Formula  Case  Functional  Remark  Result
amorphous Al2O3 with 7.2 OH per nm²  H2 adsorbed on a full inhibitor layer of benzotriazole (bound by benzotriazole + OH* → C6H4N3* + H2O; 3.6 per nm²), 1.11 nm² cell  HSE06-D3(BJ)//r2SCAN+rVV10  r2SCAN+rVV10 missed its lab check on layers' densities and losses; includes a surface proton's move; one patch of a glass that a learned potential made; the slab has a lower form  molecular adsorption energy (negative if bound) -0.18 eV
pristine cobalt (0001) substrate  C atom (bonded to 3 H and Si; one of 3 alike) of intact adsorbed SiMe3Cl, areal coverage of 1.19 per square nanometer  RPBE ΔSCF on r2SCAN+rVV10 geometries  not checked against measurements; at best metastable, as a reacted form is lower; the hole is probably overscreened in this small cell  core-level C 1s binding-energy shift (relative to C bonded to 3 H and Si in gaseous SiMe3Cl, after adding the adsorbate-free surface's work function) -0.90 eV
the gas-phase ligand exchange WO2Cl2 + SiH3N(CH3)2 → WO2(N(CH3)2)Cl + SiH3Cl  -  ωB97M-V//ωB97X-D3(BJ)  not checked against measurements  reaction enthalpy at 298 K -32.6 kJ/mol; Gibbs energy of reaction at 100 °C and 1 bar -28.3 kJ/mol; Gibbs energy of reaction at 200 °C and 1 bar -26.9 kJ/mol; Gibbs energy of reaction at 300 °C and 1 bar -25.4 kJ/mol; Gibbs energy of reaction at 400 °C and 1 bar -23.9 kJ/mol
amorphous SiO2 with 4.1 OH per nm²  reaction O-H* + O-HfI3* → (O)2HfI2* + HI (later ligand exchange; following O-H* + HfI4 → O-HfI3* + HI; the grafted Hf is bonded to one O and one OH of the surface), 1.45 nm² cell  transition-state theory on HSE06-D3(BJ)//r2SCAN+rVV10  r2SCAN+rVV10 missed its lab check on barriers; one patch of a glass that a learned potential made; the products lie above the transition state  log10 of the rate constant of crossing the barrier in s⁻¹ (100 °C) 7.2; log10 of the rate constant of crossing the barrier in s⁻¹ (200 °C) 8.5; log10 of the rate constant of crossing the barrier in s⁻¹ (300 °C) 9.3; log10 of the rate constant of crossing the barrier in s⁻¹ (400 °C) 9.9
amorphous WO3 with 4.1 OH per nm² (a model of tungsten's native oxide)  reaction O-H* + HfCl4 → O-HfCl3* + HCl, 1.46 nm² cell, gas at 10 Pa  transition-state theory on optB88-vdW//r2SCAN+rVV10  r2SCAN+rVV10 missed its lab check on sticking probabilities; one patch of a glass that a learned potential made  log10 of the net rate per site in s⁻¹, ignoring competing reactions (150 °C) 4.2; log10 of the net rate per site in s⁻¹, ignoring competing reactions (250 °C) 4.1; log10 of the net rate per site in s⁻¹, ignoring competing reactions (350 °C) 4.1; log10 of the net rate per site in s⁻¹, ignoring competing reactions (450 °C) 4.0
the gas-phase dissociative electron attachment e⁻ + MoCl5(OH) → MoCl5 + OH⁻  -  B2GP-PLYP-D3(BJ)//ωB97X-D3(BJ)  not checked against measurements  thermochemical threshold energy at 0 K 0.44 eV
OH-terminated amorphous InGaZnO4 (6.9 OH nm⁻²)  surface Zn atom (bonded to 3 O, and to O of the adsorbate; 1.1 Å below the adsorbate-free surface's top heavy atom) beside the adsorbed product of the step O-ZnEt* + H2O → O-Zn(OH)* + C2H6 (earlier: ZnEt2 binds at O-H and loses Et as C2H6), areal coverage of 0.86 per square nanometer  HSE06 ΔSCF on r2SCAN+rVV10 geometries  its lab check passed, but had no case like this; one small patch, and a learned potential made the glass; the surface is metastable, as it has a lower form; the product may have lower forms  core-level Zn 2p3/2 binding-energy shift (relative to the substrate's own line) 0.38 eV
surface decomposition of NH3* to NH2* + H* on the Si termination of NiSi2(111)  -  RPBE//rev-vdW-DF2  -  activation barrier from the adsorbed reactant 0.94 eV; energy of the transition state relative to the gas-phase reactant 0.57 eV